K6CdTe4 (space group P63mc) by r²SCAN, for one domain at 0 K -> size of the longitudinal piezoelectric coefficient d along c 39.5 pC/N
rhombohedral C5 Sc1 V4 (space group R-3m) by DFT (PBEsol) -> net moment 0.00 μB/atom